## GaSCl (space group Pbca, no. 61)
DFT-HSE06 results
ΔE_f: -1.0 eV per atom

## La3Pd2O6 (space group I4/mmm, no. 139)
DFT-r2SCAN results
density: 7.44 g/cm³
E_compound − E_competing phases: 86 meV per atom
cohesive energy of the solid: 6.01 eV per atom
DOS at the Fermi level: 0.14 per eV per atom

## CsTl3Sn4S6 (space group P21, no. 4)
DFT-r2SCAN results
V/N: 31 Å^3/atom

## CaAlO(BO3) (space group C2/c, no. 15)
DFT-r2SCAN results
net magnetic moment μ: 0.0 μ_B/atom